Simulation summary

The (100) surface of Na2CdSiSe4 (I-4) (10.0 Å film) was studied in PBEsol, where its specific surface energy equals 0.26 J m⁻².

Within PBEsol, the (100) surface of BaNiRuGe$_2$ (I$\bar{4}$m2, tetragonal) (4.0 Å film) is found to have a specific surface energy of 1.31 J m⁻².

Within r²SCAN+SOC, the (001) surface of ZrTiN (C2/m, monoclinic) (4.9 Å film) (remark: doubtful: it includes the strain energy of another functional's geometry) is found to have a specific surface energy of 1.87 J m⁻².

The (11-20) surface of LaNi2In (R-3m) (11.1 Å film) was studied in SevenNet-0 (machine-learned potential), where its specific surface energy equals 0.91 J m⁻².